Simulation summary

Ca2Sc2Bi2P (I4/mmm)
functional: r2SCAN+rVV10
energy of formation: -1.12 eV per atom